Computed values

LaIr5 [#191], r2SCAN-relaxed structure
functional: r²SCAN + Boltzmann transport with a constant relaxation time
remark: this method missed its lab check on Hall coefficients for a constant mean free path
ordinary weak-field Hall coefficient at 295 K (negative if electron-like) (field along a): 2.04 ×10⁻¹⁰ m³/C
ordinary weak-field Hall coefficient at 295 K (negative if electron-like) (field along c): 3.23 ×10⁻¹⁰ m³/C
ordinary weak-field Hall coefficient at 295 K (negative if electron-like) (averaged over directions): 2.44 ×10⁻¹⁰ m³/C

gaseous AlMe2(OSiMe3), name: dimethyl(trimethylsiloxo)aluminium
functional: r²SCAN-D4//ωB97X-D3(BJ)
remark: not checked against measurements
vertical ionization energy: 8.79 eV
adiabatic ionization energy: 8.63 eV

amorphous In-Ga-Zn-O (In:Ga:Zn = 2:1:1), O atom (bonded to 2 In and 1 Ga; 3.17 Å from the defect) at an O vacancy (charge +2; the missing O was bonded to 2 In and 2 Zn; nearest metals Zn at 1.8 Å, Zn at 2.1 Å, In at 2.3 Å, In at 2.7 Å and Ga at 3.3 Å)
functional: DFT-r2SCAN
remark: not checked against measurements; a learned potential made the glass; includes a lasting rearrangement of the glass; without the cell's charged background, about 0.2 eV higher per unit of positive charge; with the core hole its sign may differ
initial-state O 1s binding-energy shift (relative to its element's mean in the defect-free film): -0.09 eV
initial-state O 1s binding-energy shift (relative to the same atom without the defect): 0.16 eV

intermediate in the aqueous cleavage of the Y-O bond of YF2(H2O)-OY(OH)2(H2O) (a cluster model of Y2O3) by H2O2 (keeping its O-O bond), 3 further explicit waters, etchant at 1 mol/L, a path on which the metal first binds the new group; at this point: with the bond whole and a new group other than water on the metal
functional: ωB97M-V/SMD//B3LYP-D4
Y-O Wiberg bond order (bond to the leaving group): 0.49
intrinsic atomic orbital charge on the central Y: 1.50 e
intrinsic atomic orbital charge on the leaving O: -0.83 e

gas-phase reaction Al(CH3)2Cp → Al(cyclo[CCHCHCHCH])(CH3) + CH4
functional: RPBE//PBE0-D3(BJ)
remark: the same calculation in ωB97M-V missed its lab check on main-group barriers
activation enthalpy at 298 K (one step): 249.2 kJ/mol

polar orthorhombic (Pca21) Hf0.5Zr0.5O2 with Y on 6.25% of the cation sites and compensating vacancies on 1.56% of the O sites, single-domain (111) epitaxial film at +1% in-plane biaxial strain, single Hf15Zr15Y2O63 SQS, 1 ∥ long axis, 3 ∥ polarization defined relative to the fluorite phase
functional: DFT-PBEsol
remark: not checked against measurements
piezoelectric constant e33: -1.16 C/m²
piezoelectric constant e31: -1.50 C/m²
piezoelectric constant e32: -1.51 C/m²
piezoelectric constant e15: -0.23 C/m²
piezoelectric constant e24: 0.71 C/m²

gaseous OF2, name: oxygen difluoride
functional: PBE0-D3(BJ)//ωB97X-D3(BJ)
adiabatic ionization energy: 12.80 eV

Rh [#225], free-standing 0.76 nm thick (100) film, conduction along [001] at 300 K, 4 atomic planes thick
functional: RPBE on rescaled r²SCAN geometries
remark: not checked against measurements; functionals differ widely on its moments
ballistic conductance per width: 20.7 G₀/nm
ballistic conductance per cross-sectional area: 2.08 ×10¹⁵ S/m²
ratio to the bulk's ballistic conductance per area: 0.893
ratio to the bulk's conductivity (at the same constant relaxation time): 0.619
share of the ballistic conductance in the majority spin channel: 42 %